Within r²SCAN, CdNi2Sc3 (P4/mmm, no. 123) is found to have a DOS near EF (about ±0.2 eV) of 0.711 states/eV per atom, a Voigt–Reuss–Hill shear modulus of 36.07 GPa, an E_VRH of 95.93 GPa, an elastic stiffness constant C13 of 78.56 GPa, an elastic stiffness constant C33 of 111.5 GPa and an elastic stiffness constant C44 of 53.97 GPa.

Ti2IrPtNi2Zn2 (P-4m2) was studied in r²SCAN, where its DOS near EF (about ±0.2 eV) equals 0.574 states/eV per atom.